ordered Na₀.₇₅Li₁.₂₅FeO₃ (C2/m, #12) | r2SCAN+U | magnetic moment 0.00 μB/atom
MoGa₃O₆ (R3̄, #148) | r2SCAN meta-GGA | magnetic moment 0.00 μB/atom
Tl4HgSeS2 (Ibam) | r2SCAN+rVV10 | magnetic moment 0.00 μB/atom
V₂ScH₇ (I4₁md, #109) | r2SCAN meta-GGA | magnetic moment 0.00 μB/atom
Cd2(OH)4·3H2O (C2) | r2SCAN+D3 | magnetic moment 0.00 μB/atom
Sn (P4₃2₁2, #96) | DFT (PBE) | magnetic moment 0.00 μB/atom
Al₂GdGe₂ (P3̄m1, #164) | DFT (PBE) | magnetic moment 1.39 μB/atom
WVFeO₇ (P1̄, #2) | r2SCAN+U | magnetic moment 0.00 μB/atom
SnO (R3c, #161) | optB86b-vdW | magnetic moment 0.00 μB/atom
MgMnO₆H₆ (R3, #146) | r2SCAN+rVV10 | magnetic moment 0.00 μB/atom
NiFe₂B (Pnma, #62) | r2SCAN meta-GGA | magnetic moment 1.30 μB/atom
ordered ZnTe₀.₂₅S₀.₇₅ (I4̄2m, #121) | r2SCAN+rVV10 | magnetic moment 0.00 μB/atom
OsV2O6 (P-421m) | r2SCAN meta-GGA | magnetic moment 0.22 μB/atom
Hf2ON2 (P-3m1) | DFT (PBE) | magnetic moment 0.00 μB/atom
PtNiLa₄Sb₄ (P6̄m2, #187) | r2SCAN meta-GGA | magnetic moment 0.00 μB/atom
VLaGe (P4/nmm, #129) | r2SCAN meta-GGA | magnetic moment 0.00 μB/atom
SnZr₃Hf₂Sb₃ (Cmcm, #63) | r2SCAN meta-GGA | magnetic moment 0.00 μB/atom
LiCrVTe3 (P-31m) | r2SCAN+rVV10 | magnetic moment 0.50 μB/atom
CrO(OH) (Pna21) | r2SCAN+U (remark: the magnetic order is undecided) | magnetic moment 0.75 μB/atom
MnAgF₆ (P4/m, #83) | r2SCAN+U (remark: the magnetic order is undecided) | magnetic moment 0.39 μB/atom
Mn₂O₃F (Amm2, #38) | r2SCAN+U | magnetic moment 0.00 μB/atom
ReNiLaO₆ (P2₁/m, #11) | r2SCAN+U | magnetic moment 0.00 μB/atom
Fe₂BiKO₅ (C2/c, #15) | r2SCAN+U | magnetic moment 0.00 μB/atom
SnK (C2/c, #15) | r2SCAN meta-GGA | magnetic moment 0.00 μB/atom